First-principles data

* tetragonal Ti3Mo2Pt in #123, neutral H interstitial, 24-atom cell: OFR2 density of states within about 0.4 eV of the Fermi energy 0.911 states/eV per atom
* La3Pd in Pnma: SevenNet-l3i5 (machine-learned potential) isotropic shear modulus μ (Hill approximation) 6.39 GPa, aggregate Young's modulus Y (VRH) 18.02 GPa, VRH Poisson's ratio 0.410, longitudinal wave velocity of the polycrystalline aggregate 2.486 km s⁻¹, aggregate shear-wave velocity V_S 0.972 km s⁻¹, elastic Debye temperature θ_D 103.2 K
* tetragonal CaCuTeF in #129: r2SCAN mean atomic volume 18.9 Å³ per atom
* Y2PtSi in P21/m, (001) surface, 7.3 Å film: r2SCAN+SOC (remark: doubtful) WF 2.50 eV